DFT results

According to PBEsol, MoPd₃ (space group I4/mmm, no. 139) has a product of resistivity and electron mean free path, averaged over directions of 9.725 10⁻¹⁶ Ω m², a ρ0λ within the basal plane of 7.733 10⁻¹⁶ Ω m², a c-axis resistivity–mean free path product of 20.05 10⁻¹⁶ Ω m², a Poisson's ratio (Voigt–Reuss–Hill average) of 0.312, a speed of sound (longitudinal, polycrystalline) of 5.683 km s⁻¹ and an isotropic aggregate VS of 2.970 km s⁻¹.
According to PBEsol, TiMoN (space group P3m1) has a product of resistivity and electron mean free path, averaged over directions of 11.32 10⁻¹⁶ Ω m², a ρ0λ within the basal plane of 11.72 10⁻¹⁶ Ω m², a c-axis resistivity–mean free path product of 10.59 10⁻¹⁶ Ω m², a Poisson's ratio (Voigt–Reuss–Hill average) of 0.270, a speed of sound (longitudinal, polycrystalline) of 7.630 km s⁻¹ and an isotropic aggregate VS of 4.283 km s⁻¹.
According to PBEsol, Nb₂Si (space group P3̄m1, no. 164) has a product of resistivity and electron mean free path, averaged over directions of 11.02 10⁻¹⁶ Ω m², a ρ0λ within the basal plane of 10.14 10⁻¹⁶ Ω m², a c-axis resistivity–mean free path product of 13.35 10⁻¹⁶ Ω m², a Poisson's ratio (Voigt–Reuss–Hill average) of 0.377, a speed of sound (longitudinal, polycrystalline) of 5.651 km s⁻¹ and an isotropic aggregate VS of 2.509 km s⁻¹.
At the PBEsol level, NiCuAl₂ (space group P4/mmm, no. 123) shows a product of resistivity and electron mean free path, averaged over directions of 10.10 10⁻¹⁶ Ω m², a ρ0λ within the basal plane of 9.945 10⁻¹⁶ Ω m², a c-axis resistivity–mean free path product of 10.41 10⁻¹⁶ Ω m², a Poisson's ratio (Voigt–Reuss–Hill average) of 0.311, a speed of sound (longitudinal, polycrystalline) of 6.373 km s⁻¹ and an isotropic aggregate VS of 3.337 km s⁻¹.
According to PBEsol, AlB2-type tantalum diboride has a product of resistivity and electron mean free path, averaged over directions of 5.703 10⁻¹⁶ Ω m², a ρ0λ within the basal plane of 5.777 10⁻¹⁶ Ω m², a c-axis resistivity–mean free path product of 5.559 10⁻¹⁶ Ω m², a Poisson's ratio (Voigt–Reuss–Hill average) of 0.224, a speed of sound (longitudinal, polycrystalline) of 6.989 km s⁻¹ and an isotropic aggregate VS of 4.168 km s⁻¹.
At the PBEsol level, IrCu (space group P6̄m2, no. 187) shows a product of resistivity and electron mean free path, averaged over directions of 6.360 10⁻¹⁶ Ω m², a ρ0λ within the basal plane of 5.897 10⁻¹⁶ Ω m², a c-axis resistivity–mean free path product of 7.543 10⁻¹⁶ Ω m², a Poisson's ratio (Voigt–Reuss–Hill average) of 0.339, a speed of sound (longitudinal, polycrystalline) of 4.921 km s⁻¹ and an isotropic aggregate VS of 2.429 km s⁻¹.
According to PBEsol, TiTaSi2 (space group P4/mmm) has a product of resistivity and electron mean free path, averaged over directions of 11.51 10⁻¹⁶ Ω m², a ρ0λ within the basal plane of 11.58 10⁻¹⁶ Ω m², a c-axis resistivity–mean free path product of 11.38 10⁻¹⁶ Ω m² and a Poisson's ratio (Voigt–Reuss–Hill average) of 0.348.
At the PBEsol level, RuAu (space group P6̄m2, no. 187) shows a product of resistivity and electron mean free path, averaged over directions of 5.454 10⁻¹⁶ Ω m², a ρ0λ within the basal plane of 6.207 10⁻¹⁶ Ω m², a c-axis resistivity–mean free path product of 4.390 10⁻¹⁶ Ω m², a Poisson's ratio (Voigt–Reuss–Hill average) of 0.381, a speed of sound (longitudinal, polycrystalline) of 4.501 km s⁻¹ and an isotropic aggregate VS of 1.976 km s⁻¹.
At the PBEsol level, WMoCGe (space group P3m1, no. 156) shows a product of resistivity and electron mean free path, averaged over directions of 15.05 10⁻¹⁶ Ω m², a ρ0λ within the basal plane of 19.31 10⁻¹⁶ Ω m², a c-axis resistivity–mean free path product of 10.44 10⁻¹⁶ Ω m², a Poisson's ratio (Voigt–Reuss–Hill average) of 0.253, a speed of sound (longitudinal, polycrystalline) of 6.437 km s⁻¹ and an isotropic aggregate VS of 3.701 km s⁻¹.
At the PBEsol level, MoCoAgCu (space group I4̄m2, no. 119) (keeping the MoCoNiCu lattice) shows a product of resistivity and electron mean free path, averaged over directions of 11.45 10⁻¹⁶ Ω m², a ρ0λ within the basal plane of 9.217 10⁻¹⁶ Ω m² and a c-axis resistivity–mean free path product of 22.17 10⁻¹⁶ Ω m².
According to PBEsol, HfRuN (space group P3m1, no. 156) has a product of resistivity and electron mean free path, averaged over directions of 9.443 10⁻¹⁶ Ω m², a ρ0λ within the basal plane of 12.64 10⁻¹⁶ Ω m², a c-axis resistivity–mean free path product of 6.269 10⁻¹⁶ Ω m², a Poisson's ratio (Voigt–Reuss–Hill average) of 0.362, a speed of sound (longitudinal, polycrystalline) of 5.012 km s⁻¹ and an isotropic aggregate VS of 2.331 km s⁻¹.
According to r2SCAN, TaW₂ (space group I4/mmm, no. 139) has a product of resistivity and electron mean free path, averaged over directions of 10.11 10⁻¹⁶ Ω m², a ρ0λ within the basal plane of 9.502 10⁻¹⁶ Ω m², a c-axis resistivity–mean free path product of 11.60 10⁻¹⁶ Ω m², a Poisson's ratio (Voigt–Reuss–Hill average) of 0.305, a speed of sound (longitudinal, polycrystalline) of 4.907 km s⁻¹ and an isotropic aggregate VS of 2.600 km s⁻¹.
At the r2SCAN level, TiTaW₂ (space group P4mm, no. 99) shows a product of resistivity and electron mean free path, averaged over directions of 6.156 10⁻¹⁶ Ω m², a ρ0λ within the basal plane of 5.396 10⁻¹⁶ Ω m², a c-axis resistivity–mean free path product of 8.572 10⁻¹⁶ Ω m², a Poisson's ratio (Voigt–Reuss–Hill average) of 0.353, a speed of sound (longitudinal, polycrystalline) of 4.508 km s⁻¹ and an isotropic aggregate VS of 2.148 km s⁻¹.
At the PBEsol level, Ag2CuIn (space group P-6m2) shows a product of resistivity and electron mean free path, averaged over directions of 10.94 10⁻¹⁶ Ω m², a ρ0λ within the basal plane of 11.44 10⁻¹⁶ Ω m², a c-axis resistivity–mean free path product of 10.07 10⁻¹⁶ Ω m², a Poisson's ratio (Voigt–Reuss–Hill average) of 0.372, a speed of sound (longitudinal, polycrystalline) of 3.740 km s⁻¹ and an isotropic aggregate VS of 1.688 km s⁻¹.
According to PBEsol, MoAl₂ (space group P6/mmm, no. 191) has a product of resistivity and electron mean free path, averaged over directions of 10.09 10⁻¹⁶ Ω m², a ρ0λ within the basal plane of 10.57 10⁻¹⁶ Ω m², a c-axis resistivity–mean free path product of 9.249 10⁻¹⁶ Ω m², a Poisson's ratio (Voigt–Reuss–Hill average) of 0.305, a speed of sound (longitudinal, polycrystalline) of 6.826 km s⁻¹ and an isotropic aggregate VS of 3.614 km s⁻¹.
At the PBEsol level, Li3Au (space group Fm-3m) (remark: doubtful: the result may have an error that comes from the set-up or the analysis) shows a product of resistivity and electron mean free path, averaged over directions of 12.54 10⁻¹⁶ Ω m².
According to PBEsol, tantalum diarsenide (TaAs₂) (space group I4/mmm, no. 139) has a product of resistivity and electron mean free path, averaged over directions of 7.476 10⁻¹⁶ Ω m², a ρ0λ within the basal plane of 7.370 10⁻¹⁶ Ω m², a c-axis resistivity–mean free path product of 7.698 10⁻¹⁶ Ω m², a Poisson's ratio (Voigt–Reuss–Hill average) of 0.257, a speed of sound (longitudinal, polycrystalline) of 5.008 km s⁻¹ and an isotropic aggregate VS of 2.862 km s⁻¹.
At the r2SCAN level, WIr₂Ag (space group P4/mmm, no. 123) shows a product of resistivity and electron mean free path, averaged over directions of 6.536 10⁻¹⁶ Ω m², a ρ0λ within the basal plane of 5.640 10⁻¹⁶ Ω m², a c-axis resistivity–mean free path product of 9.577 10⁻¹⁶ Ω m², a Poisson's ratio (Voigt–Reuss–Hill average) of 0.312, a speed of sound (longitudinal, polycrystalline) of 4.466 km s⁻¹ and an isotropic aggregate VS of 2.335 km s⁻¹.
According to PBEsol, VNbCB (space group P3m1, no. 156) has a product of resistivity and electron mean free path, averaged over directions of 7.790 10⁻¹⁶ Ω m², a ρ0λ within the basal plane of 7.842 10⁻¹⁶ Ω m², a c-axis resistivity–mean free path product of 7.687 10⁻¹⁶ Ω m², a Poisson's ratio (Voigt–Reuss–Hill average) of 0.261, a speed of sound (longitudinal, polycrystalline) of 8.542 km s⁻¹ and an isotropic aggregate VS of 4.858 km s⁻¹.
At the r2SCAN level, TaNbSi (space group P3m1, no. 156) shows a product of resistivity and electron mean free path, averaged over directions of 14.31 10⁻¹⁶ Ω m², a ρ0λ within the basal plane of 12.71 10⁻¹⁶ Ω m², a c-axis resistivity–mean free path product of 19.10 10⁻¹⁶ Ω m², a Poisson's ratio (Voigt–Reuss–Hill average) of 0.386, a speed of sound (longitudinal, polycrystalline) of 4.813 km s⁻¹ and an isotropic aggregate VS of 2.073 km s⁻¹.
According to PBEsol, PtCuAl (space group P3m1) has a product of resistivity and electron mean free path, averaged over directions of 8.172 10⁻¹⁶ Ω m², a ρ0λ within the basal plane of 8.445 10⁻¹⁶ Ω m², a c-axis resistivity–mean free path product of 7.678 10⁻¹⁶ Ω m², a Poisson's ratio (Voigt–Reuss–Hill average) of 0.344, a speed of sound (longitudinal, polycrystalline) of 4.679 km s⁻¹ and an isotropic aggregate VS of 2.284 km s⁻¹.
According to PBEsol, TiTaCN (space group P3m1, no. 156) has a product of resistivity and electron mean free path, averaged over directions of 15.12 10⁻¹⁶ Ω m², a ρ0λ within the basal plane of 21.86 10⁻¹⁶ Ω m², a c-axis resistivity–mean free path product of 9.352 10⁻¹⁶ Ω m², a Poisson's ratio (Voigt–Reuss–Hill average) of 0.273, a speed of sound (longitudinal, polycrystalline) of 7.098 km s⁻¹ and an isotropic aggregate VS of 3.969 km s⁻¹.
According to r2SCAN, TiNbN₂ (space group P6̄m2, no. 187) has a product of resistivity and electron mean free path, averaged over directions of 12.80 10⁻¹⁶ Ω m², a ρ0λ within the basal plane of 10.38 10⁻¹⁶ Ω m², a c-axis resistivity–mean free path product of 24.08 10⁻¹⁶ Ω m², a Poisson's ratio (Voigt–Reuss–Hill average) of 0.247, a speed of sound (longitudinal, polycrystalline) of 8.919 km s⁻¹ and an isotropic aggregate VS of 5.169 km s⁻¹.